## gas-phase oxidative addition Ir(C2H4)(acac) + H2 → IrH2(C2H4)(acac), acac: acetylacetonate
PBE0-D3(BJ)//ωB97X-D3(BJ) results
remark: the same calculation in ωB97M-V missed its lab check on transition metals' reaction enthalpies
enthalpy change of the reaction at 298 K: -180.2 kJ/mol